DFT results

An isolated sheet of TaS2 (under an in-plane biaxial strain of +2%) was studied in r2SCAN, where its calculated band gap E_g equals 0.00 eV.
An isolated sheet of WSSe (under an in-plane biaxial strain of -2%) was studied in PBE, where its strain energy equals 13.18 meV/atom and its average in-plane stress (tensile positive) equals -3.462 N/m.
Within PBE+D4, Ga3AlPAs3 (R3m) (-1% biaxial strain in the (0001) plane) is found to have a hole effective mass (harmonic mean over directions) of 0.148 m0.
Within r2SCAN, ZrSnO3 (Pm-3m, no. 221) (at 5 GPa) is found to have a mean atomic volume of 13.9 Å³/atom.
HgPtSe2 (C2/m, no. 12) was studied in PBE, where its electron effective mass equals 0.25 m0.
Bi2NdO4Br (P4/mmm, no. 123) was studied in PW91 (remark: doubtful), where its electronic density of states near the Fermi level (within about 0.2 eV) equals 1.861 states/eV per atom and its spin polarization around the Fermi energy equals 98.77 %.
Within PBE, SnSi2 (P3m1) (-2.4% biaxial strain in the (0001) plane) is found to have a strain component in the direction normal to (0001) of 1.173 %.
Within LAK, InGa2N3 (C2/m, no. 12) is found to have a calculated minimum direct energy gap of 1.357 eV.
Within PBE+D3(BJ), PdSTe (P3m1) is found to have an electronic density of states near the Fermi level (within about 0.2 eV) of 0.419 states/eV per atom, a direction-averaged Drude plasma frequency of 4.821 eV, a Drude ħω_p (ab-plane component) of 5.032 eV, a ħω_p,c of 4.370 eV, a directionally averaged resistivity–mean free path product of 14.28 10⁻¹⁶ Ω m² and a product of resistivity and electron mean free path in the ab plane of 13.38 10⁻¹⁶ Ω m².
AlGa6N2As5 (Cm, no. 8) was studied in GFN1-xTB (tight binding), where its lowest zone-center optical phonon frequency (negative if imaginary) equals 49.59 cm^-1.
Within PBEsol, SnZn4SiO8 (I-4, no. 82) (in the unit cell of Zn4GeSiO8) is found to have an average nearest-neighbor distance of 1.824 Å and a mean bond length between the Sn site and its 4 nearest neighbours of 1.933 Å.
Within LDA, GaB2N2As (Cm) (+2.4% biaxial strain in the (001) plane) is found to have a mean atomic volume of 10.1 Å³/atom.
Within PBE, AlBe (P-6m2, no. 187) is found to have an electronic density of states near the Fermi level (within about 0.2 eV) of 0.394 states/eV per atom and an average electron speed at the Fermi level of 11.47 10⁵ m/s.
Al2Sn (Pnnm, no. 58) was studied in PET-OMAD-S (machine-learned potential) (remark: doubtful: it relaxed to a cell whose proportions differ from the given one's by over 8%), where its ΔH_f equals 0.30 eV/atom.
Within LDA, SnGeSi2O8 (Imm2, no. 44) is found to have a calculated band gap E_g of 2.56 eV.
Ti2CN (Pmm2) (-1.2% biaxial strain in the (100) plane) was studied in WC, where its electronic density of states near the Fermi level (within about 0.2 eV) equals 0.766 states/eV per atom and its average electron speed at the Fermi level equals 2.314 10⁵ m/s.
Within SevenNet-0 (machine-learned potential), Pb2SeTe (Pmc21) is found to have a ΔH_f of -0.46 eV/atom.
In the lab, Fe3O4 (Fd-3m) shows an ordered moment of 4 μB (powder, for Fe, 298 K, A (tetrahedral) site, room temperature uncertain). Within PBE, magnetite (Fe3O4) is found to have an electronic density of states near the Fermi level (within about 0.4 eV) of 0.447 states/eV per atom, a spin polarization around the Fermi energy of -76.74 % and a max. atomic spin moment m_s of 3.372 μ_B.
ordered W0.75Mo0.25Te2 (P-6m2, no. 187) was studied in rVV10 (remark: doubtful), where its hole effective mass (harmonic mean over directions) equals 1.413 m0.
Ta2ScLuSe8 (Cm, no. 8) ((010) biaxial strain, ε_∥ = +3%, ε_⊥ = 0) was studied in PBE, where its electron effective mass equals 0.66 m0.
Zn2MgO3 (Cmc2_1, no. 36) (uniaxial [010] strain of -1.6%) was studied in PET-OMat-S (machine-learned potential), where its strain energy equals 1.175 meV/atom and its longitudinal stress in uniaxial tension (+) or compression (−) equals -1.894 GPa.
Within PBE, HfSiO4 (F-43m) (+2% biaxial strain in the (111) plane) is found to have a calculated minimum direct energy gap of 4.699 eV.
TiS3 (P2_1/m, no. 11) ((001) biaxial strain, ε_∥ = +1.5%, ε_⊥ = 0) was studied in LDA (remark: doubtful: the gap is so narrow that the bands may be inverted), where its electron effective mass equals 0.84 m0.
ordered Sc0.5In0.5N (R-3m, no. 166) (+2% isotropic strain within the (10-10) plane) was studied in PBE, where its lowest zone-center optical phonon frequency (negative if imaginary) equals 101.9 cm^-1.